triclinic iron molybdenum oxide (FeMoO4) (P-1, triclinic) was studied in r²SCAN+U, where its E_form equals -1.86 eV/atom. Experimentally, FeMoO4 (phase not stated) has a formation enthalpy of -1075 kJ/mol (298 K). Within HSE06 hybrid DFT, rhombohedral ordered Ta1.25Nb0.75O3 (R-3, rhombohedral) is found to have an E_form of -2.50 eV/atom. cubic ordered Mg0.75Zn0.25O (Pm-3m, cubic) was studied in r2SCAN meta-GGA, where its E_form equals -2.62 eV/atom. monoclinic rubidium yttrium rhenium nitride (Rb2YReN4) (Pc, monoclinic) was studied in r2SCAN meta-GGA, where its E_form equals -0.80 eV/atom. Within r2SCAN meta-GGA, rhombohedral magnesium manganese titanium oxide (Mg2MnTi3O8) (R3m, rhombohedral) is found to have an E_form of -3.00 eV/atom. Within HSE06 hybrid DFT, Cu2AgSnP7 (P-1) is found to have an E_form of -0.14 eV/atom. Within r2SCAN meta-GGA, monoclinic Na2CdSiO4 (Pc, monoclinic) is found to have an E_form of -2.22 eV/atom. Within r²SCAN+U, Pr4Cu4O11 (P2/m) is found to have an E_form of -2.27 eV/atom. Within r2SCAN meta-GGA, rhombohedral SrAlGeO3(BO3) (R-3, rhombohedral) is found to have an E_form of -2.73 eV/atom. Within r²SCAN+rVV10, rhombohedral platinum sulfide (PtS2) (R-3m, rhombohedral) is found to have an E_form of -0.43 eV/atom. In experiments on PtS2 (P-3m1), the formation enthalpy is -110.1 kJ/mol (298 K). trirutile V2WO6 was studied in r²SCAN+U+rVV10, where its E_form equals -2.43 eV/atom. Within HSE06 hybrid DFT, trigonal TiSi15C16 (P3m1, trigonal) is found to have an E_form of -0.24 eV/atom.